Ag4PbCl6 in Cm, monoclinic by r2SCAN+rVV10 shifted to the HSE06 gap → refractive index n (λ → ∞) 2.09, ε_inf 4.39, real refractive index (589 nm) 2.17, Δn (long-wavelength limit) 0.071, birefringence at 589 nm 0.080, V_d 20
In2MoSbO8 in Cmmm, orthorhombic by r2SCAN+U shifted to the HSE06 gap → refractive index n (λ → ∞) 2.21, ε_inf 4.88, real refractive index (589 nm) 2.32, Δn (long-wavelength limit) 0.254, birefringence at 589 nm 0.310, V_d 13
Ca2La4Ti5O18 in R-3m, rhombohedral by r2SCAN shifted to the HSE06 gap → refractive index n (λ → ∞) 2.26, ε_inf 5.09, real refractive index (589 nm) 2.33, Δn (long-wavelength limit) 0.041, birefringence at 589 nm 0.045, V_d 24
Na2Fe(HPO3)2 in Pnma, orthorhombic by r2SCAN+U shifted to the HSE06 gap → refractive index n (λ → ∞) 1.62, ε_inf 2.62, real refractive index (589 nm) 1.64, Δn (long-wavelength limit) 0.002, birefringence at 589 nm 0.002, V_d 56
Tl2UPu2S6 in C2/m, monoclinic by r2SCAN+rVV10 shifted to the HSE06 gap → refractive index n (λ → ∞) 2.55, ε_inf 6.51, real refractive index (589 nm) 3.36, Δn (long-wavelength limit) 0.398, birefringence at 589 nm 1.560, direct optical absorption onset E_onset at 1 μm⁻¹ 2.07 eV
CrTiWO6 in P4_2nm, tetragonal by r2SCAN+U shifted to the HSE06 gap → refractive index n (λ → ∞) 2.64, ε_inf 6.95, real refractive index (589 nm) 3.03, Δn (long-wavelength limit) 0.119, birefringence at 589 nm 0.318, direct optical absorption onset E_onset at 1 μm⁻¹ 1.58 eV
Ca5P3 in Pnma by r2SCAN+rVV10 shifted to the HSE06 gap → refractive index n (λ → ∞) 2.94, ε_inf 8.66, real refractive index (589 nm) 3.01, Δn (long-wavelength limit) 0.140, birefringence at 589 nm 0.430, direct optical absorption onset E_onset at 1 μm⁻¹ 1.07 eV
KEuPS4 in Pnma, orthorhombic by r2SCAN+rVV10 shifted to the HSE06 gap → refractive index n (λ → ∞) 2.09, ε_inf 4.37, real refractive index (589 nm) 2.22, Δn (long-wavelength limit) 0.055, birefringence at 589 nm 0.121, direct optical absorption onset E_onset at 1 μm⁻¹ 2.32 eV
cesium hexafluorohafnate in P-3m1, trigonal by r2SCAN shifted to the HSE06 gap → refractive index n (λ → ∞) 1.51, ε_inf 2.28, real refractive index (589 nm) 1.52, Δn (long-wavelength limit) 0.016, birefringence at 589 nm 0.017, V_d 89
TbZnPO in R-3m by r2SCAN shifted to the HSE06 gap → refractive index n (λ → ∞) 2.77, ε_inf 7.66, real refractive index (589 nm) 3.00, Δn (long-wavelength limit) 0.024, birefringence at 589 nm 0.008, direct optical absorption onset E_onset at 1 μm⁻¹ 2.73 eV
AgGaO(SeO4) in C2/c by r2SCAN shifted to the HSE06 gap → refractive index n (λ → ∞) 1.92, ε_inf 3.70, real refractive index (589 nm) 1.97, Δn (long-wavelength limit) 0.027, birefringence at 589 nm 0.026, direct optical absorption onset E_onset at 1 μm⁻¹ 3.28 eV
beta-uranyl hydroxide by r2SCAN+rVV10 shifted to the HSE06 gap → refractive index n (λ → ∞) 1.81, ε_inf 3.29, real refractive index (589 nm) 1.84, Δn (long-wavelength limit) 0.181, birefringence at 589 nm 0.177, V_d 38; vs expt.: refractive index 1.735 (β, at 589 nm, least principal value)
half-Heusler ZrPtSn by r2SCAN shifted to the HSE06 gap → refractive index n (λ → ∞) 3.86, ε_inf 14.9, real refractive index (589 nm) 4.95, direct optical absorption onset E_onset at 1 μm⁻¹ 2.16 eV, calculated absorption onset energy minus bandgap 0.85 eV, direct optical absorption onset E_onset at 10 μm⁻¹ 2.37 eV
Hf3TiO8 in P-1, triclinic by r2SCAN shifted to the HSE06 gap → refractive index n (λ → ∞) 2.15, ε_inf 4.61, real refractive index (589 nm) 2.20, Δn (long-wavelength limit) 0.083, birefringence at 589 nm 0.093, V_d 34
Ba2SmRuO6 in Fm-3m, cubic by r2SCAN shifted to the HSE06 gap (remark: 4f levels left out) → refractive index n (λ → ∞) 2.25, ε_inf 5.06, real refractive index (589 nm) 2.39, direct optical absorption onset E_onset at 1 μm⁻¹ 2.96 eV, calculated absorption onset energy minus bandgap 0.73 eV, direct optical absorption onset E_onset at 10 μm⁻¹ 3.05 eV
KPbAcO3 in P2_1/m, monoclinic by r2SCAN+rVV10 shifted to the HSE06 gap → refractive index n (λ → ∞) 2.06, ε_inf 4.24, real refractive index (589 nm) 2.13, Δn (long-wavelength limit) 0.101, birefringence at 589 nm 0.113, V_d 19